Calculated properties

crystal	space group	method	result
BaNiZn2Ga	No. 123	DFT-r2SCAN	interband ε_2 at 0.5 eV 9.1; interband ε_2 at 0.75 eV 8.6; interband ε_2 at 1 eV 15; interband ε_2 at 1.25 eV 16; interband ε_2 at 1.5 eV 16; interband ε_2 at 2 eV 26
TiVC	No. 122	DFT-r2SCAN	interband ε_2 at 3 eV 15; interband ε_2 at 5 eV 7.6
Sc2MgHf	No. 166	DFT-r2SCAN	interband ε_2 at 3 eV 10; interband ε_2 at 5 eV 5.4
Ni5GeAs2	No. 71	DFT-r2SCAN	interband ε_2 at 3 eV 10; interband ε_2 at 5 eV 11
LaNi4CuGa2	No. 166	DFT-r2SCAN	interband ε_2 at 0.5 eV 74; interband ε_2 at 0.75 eV 55; interband ε_2 at 1 eV 45; interband ε_2 at 1.25 eV 33; interband ε_2 at 1.5 eV 23; interband ε_2 at 2 eV 18
La2Zn4Al3Sn	No. 115	DFT-r2SCAN	interband ε_2 at 0.5 eV 68; interband ε_2 at 0.75 eV 46; interband ε_2 at 1 eV 35; interband ε_2 at 1.25 eV 31; interband ε_2 at 1.5 eV 30; interband ε_2 at 2 eV 28
Hf2TaRh	No. 123	DFT-r2SCAN	interband ε_2 at 3 eV 13; interband ε_2 at 5 eV 11
AuTl2	I4/mcm	DFT-r2SCAN	interband ε_2 at 0.5 eV 76; interband ε_2 at 0.75 eV 66; interband ε_2 at 1 eV 58; interband ε_2 at 1.25 eV 46; interband ε_2 at 1.5 eV 27; interband ε_2 at 2 eV 22